Computed values

Crystal  System  Method  Remark  XPS chemical shift of Ru 3d5/2 from the substrate component [eV]
bare RuAl(110)  surface Ru atom (bonded to 6 Al and 4 Ru, and to O of the adsorbate; level with the adsorbate-free surface's top heavy atom) beside intact adsorbed HCOOH, coverage 1.00 per nm²  PBEsol ΔSCF on r2SCAN+rVV10 geometries  its lab check passed, but had no case like this; at best metastable, as a reacted form is lower  0.01